{"formula": "(-111) face of β-ZrF4", "case": "ligand transfer F* + Al(C2H5)3 → C2H5* + AlF(C2H5)2, which hands C2H5 to a top Zr atom (originally bonded to 6 F), simulation cell with a 1.80 nm² cross-section parallel to the surface", "xc": "r2SCAN+rVV10", "bond length of the newly formed C–Zr bond in the product state [Å]": 2.17}